Computed values

At the r²SCAN+rVV10 level, the (1 0 0) surface plane of GeSbSe in No. 12 shows an ionization energy of 4.77 eV. At the r2SCAN level, the (0 1 1) surface plane of Mg2C3 in No. 58 shows an ionization energy of 3.66 eV. According to r2SCAN, the (0001) surface plane of Rb2Sc2In2O7 in No. 162 has an ionization energy of 3.59 eV. When HgSe (F-43m) is measured, the ionisation energy is 5.8 eV (photoelectric threshold). According to r2SCAN, the (10-10) surface plane of cinnabar-type HgSe has an ionization energy of 5.77 eV. At the r2SCAN level, the (1 1 1) surface plane of Ho2MgGeO6 in No. 14 (remark: 4f levels left out) shows an ionization energy of 6.73 eV. At the r²SCAN+rVV10 level, the (10-14) surface plane of geikielite (MgTiO3) in No. 148 shows an ionization energy of 7.22 eV. According to r²SCAN+rVV10, the (0 0 1) surface plane of CaCdSe2 in No. 129 has an ionization energy of 6.05 eV. At the r2SCAN level, the (001) surface of MgHgS2 in P-4m2 shows an ionization energy of 6.30 eV. At the r2SCAN level, the (0 0 1) surface plane of Ag2MnGeTe4 in No. 121 shows an ionization energy of 5.09 eV. At the r2SCAN level, the (3 1 1) surface plane of PbTi2O6 in No. 60 shows an ionization energy of 7.33 eV. At the r2SCAN level, the (1 2 1) surface plane of InAlO3 in No. 62 shows an ionization energy of 6.86 eV. According to r2SCAN, the (1 1 -3) surface plane of double perovskite Sr2MnTeO6 in No. 14 has an ionization energy of 5.28 eV.